Computed values

According to DFT-HSE06, ordered RbMg0.5Cd0.5Sb (P-6m2, no. 187) has a theoretical band gap of 0.90 eV.
According to DFT-HSE06, F6H3N (P21, no. 4) has a theoretical band gap of 9.32 eV.
At the DFT-r2SCAN level, Cs2LiAlBr6 (Fm-3m) shows a theoretical band gap of 3.08 eV.
At the DFT-HSE06 level, AgAuBr6Cs2 (I4/mmm, no. 139) shows a theoretical band gap of 0.86 eV.
At the r²SCAN+rVV10 level, Cr4Se5Br2 (C2/m) shows a theoretical band gap of 0.82 eV.
At the DFT-HSE06 level, Ga4P3SCl (Pmn21) shows a theoretical band gap of 2.56 eV.
At the DFT-HSE06 level, AgAl2PSe2 (I-4m2, no. 119) shows a theoretical band gap of 2.23 eV.
According to DFT-HSE06, BaLi2P2 (I4/mmm, no. 139) has a theoretical band gap of 0.78 eV.